Relaxed structures from a DFT study of C on O's site next to Y on Al's site in Al2O3 (R-3c)

They can include metastable forms, forms that only their symmetry keeps from distorting, and reference structures, such as a clean host or a free molecule. Many lattices were held, and may come from another functional. Learned potentials proposed many of the starting structures, and made any amorphous part.

A supercell with the defect (75 Al, 1 C, 113 O and 1 Y atoms, charge +3, net moment 1 μB), relaxed in HSE06:
190
Lattice="4.7596 10.9917 -4.3321 7.1393 -9.6178 -4.3321 -11.8989 -1.374 -4.3321" pbc="T T T"
Al 0.008 0.004 -11.083
Al 0.016 -2.744 -10.602
Al -2.376 1.358 -10.591
Al 2.388 1.371 -10.583
O 1.665 -2.867 -9.763
O -0.688 -1.251 -9.761
O 1.476 0.003 -9.751
O 6.242 -0.005 -9.781
O -0.718 1.266 -9.762
O -0.946 4.094 -9.763
O -3.112 -5.349 -9.737
O -0.932 -4.092 -9.75
O -3.13 -2.787 -9.671
O 4.043 -1.269 -9.748
O -3.322 -0.013 -9.708
O 4.041 1.257 -9.745
O -3.139 2.803 -9.704
O 1.659 2.844 -9.743
O -3.148 5.336 -9.738
Al -4.828 2.871 -9.009
Al -4.762 -5.488 -8.905
Al -0.027 -5.467 -8.9
Al 2.399 -1.383 -8.915
Al 7.137 -1.38 -8.912
Al -2.262 -1.338 -8.879
Al 0.016 2.749 -8.932
Al 4.76 2.749 -8.918
Al -2.445 6.834 -8.895
Al -4.902 -0.003 -8.617
Al -4.758 -8.234 -8.406
Al -2.399 -4.086 -8.395
Al 2.389 -4.12 -8.428
Al 0.065 0.012 -8.439
Al 4.763 -0.003 -8.424
Al 9.528 -0.005 -8.431
Al -2.378 4.124 -8.446
Al 2.382 4.091 -8.423
Al -4.764 8.246 -8.413
O -3.842 -9.616 -7.589
O -6.421 -8.367 -7.588
O -1.667 -8.348 -7.572
O -4.034 -6.751 -7.576
O 0.715 -6.746 -7.579
O -6.226 -5.507 -7.59
O -1.47 -5.476 -7.573
O 3.318 -5.519 -7.613
O -4.069 -4.214 -7.577
O 0.737 -4.239 -7.599
O 5.499 -4.234 -7.587
O -6.425 -2.635 -7.593
O -1.659 -2.604 -7.566
O 3.138 -2.648 -7.604
O 7.89 -2.618 -7.57
O 0.968 -1.381 -7.611
O 5.701 -1.366 -7.59
O 10.441 -1.368 -7.592
O -6.437 -0.095 -7.6
O -1.599 -0.051 -7.617
O 3.13 -0.118 -7.58
O 7.883 -0.112 -7.603
O 0.746 1.493 -7.563
O 5.501 1.492 -7.595
O 10.241 1.479 -7.59
O -6.168 2.721 -7.602
O 3.313 2.744 -7.576
O 8.067 2.74 -7.601
O -1.416 2.795 -7.61
O -4.027 3.899 -7.574
O 0.742 4.007 -7.574
O 5.49 4.013 -7.582
O -6.411 5.595 -7.592
O -1.671 5.584 -7.569
O 3.101 5.608 -7.581
O -3.854 6.844 -7.588
O -6.417 8.131 -7.598
O -1.677 8.104 -7.554
O -4.03 9.729 -7.574
O 0.912 6.833 -7.529
O -4.001 -1.075 -7.312
O -4.021 1.169 -7.308
Al -7.143 -6.876 -6.762
Al 2.366 -6.857 -6.751
Al 0.054 -2.756 -6.786
Al 4.777 -2.746 -6.753
Al 7.154 1.364 -6.833
Al -2.173 1.457 -6.804
Al 4.748 5.509 -6.754
Al -2.385 -6.862 -6.733
Al 9.535 -2.737 -6.724
Al -7.166 1.384 -6.738
Al 2.414 1.357 -6.738
Al -4.769 5.487 -6.742
Al -0.021 5.471 -6.718
Al -2.398 9.602 -6.724
Al -4.895 -2.864 -6.644
C -3.933 0.057 -6.469
Al 2.368 -9.601 -6.255
Al -4.777 -5.536 -6.256
Al -0.006 -5.487 -6.257
Al -7.197 -1.376 -6.26
Al 2.401 -1.395 -6.266
Al 7.153 -1.381 -6.258
Al 0.078 2.775 -6.265
Al 4.75 2.766 -6.276
Al 7.132 6.894 -6.288
Al 4.776 -5.49 -6.246
Al -9.532 2.774 -6.239
Al -4.799 2.782 -6.196
Al 2.344 6.842 -6.237
Al -2.38 6.857 -6.25
Y -2.313 -1.356 -5.637
O 4.031 -9.728 -5.472
O 6.4 -8.16 -5.455
O 1.648 8.365 -5.454
O 3.828 9.633 -5.457
O 1.656 -8.13 -5.433
O -0.922 -6.864 -5.41
O 3.842 -6.886 -5.447
O -3.126 -5.659 -5.406
O 1.656 -5.621 -5.427
O 6.419 -5.617 -5.402
O -5.596 -4.099 -5.404
O -0.741 -3.981 -5.432
O 4.058 -4.026 -5.42
O -3.495 -3.016 -5.387
O -8.084 -2.765 -5.412
O 1.554 -2.819 -5.44
O 6.222 -2.746 -5.424
O -5.597 -1.567 -5.37
O -10.219 -1.477 -5.39
O -0.323 -1.475 -5.411
O 4.04 -1.5 -5.423
O -7.877 0.124 -5.412
O 1.727 0.134 -5.406
O 6.386 0.109 -5.437
O -0.949 1.322 -5.425
O -10.443 1.377 -5.407
O -5.751 1.421 -5.388
O 3.867 1.39 -5.414
O -3.087 2.537 -5.426
O 1.668 2.635 -5.393
O -7.888 2.663 -5.414
O 6.426 2.683 -5.422
O -5.501 4.244 -5.414
O -0.723 4.203 -5.413
O 4.037 4.247 -5.408
O -3.305 5.463 -5.439
O 1.452 5.479 -5.389
O 6.177 5.554 -5.442
O -0.73 6.738 -5.4
O 4.004 6.782 -5.443
O 6.401 8.358 -5.423
Al 4.763 -8.247 -4.585
Al -2.386 -4.219 -4.552
Al 2.42 -4.158 -4.594
Al -9.519 0.009 -4.553
Al -4.979 -0.024 -4.55
Al 4.719 -0.025 -4.582
Al 2.386 4.127 -4.552
Al -2.36 4.155 -4.572
Al 4.757 8.244 -4.588
Al 0.132 0.033 -4.536
Al 2.376 -6.875 -4.109
Al 0.097 -2.759 -4.105
Al 4.759 -2.763 -4.109
Al -7.196 1.422 -4.078
Al 2.416 1.396 -4.089
Al 0.019 5.504 -4.069
Al 4.731 5.508 -4.091
Al -4.821 -2.851 -4.048
Al -2.357 1.508 -3.986
O -1.596 -0.07 -3.504
O -1.668 -2.791 -3.391
O -3.997 -1.266 -3.422
O 3.109 -5.405 -3.255
O 0.931 -4.13 -3.261
O -4.041 1.238 -3.323
O 3.119 -2.871 -3.245
O 0.742 -1.24 -3.198
O -6.251 0.01 -3.233
O 3.297 -0.001 -3.243
O 0.718 1.258 -3.242
O -1.611 2.9 -3.23
O 3.106 2.873 -3.242
O 0.93 4.129 -3.229
O 3.113 5.392 -3.24
Al -2.389 -1.381 -2.409
Al 2.397 -1.39 -2.392
Al 0.032 2.763 -2.374
Al 0.078 -0.01 -1.862
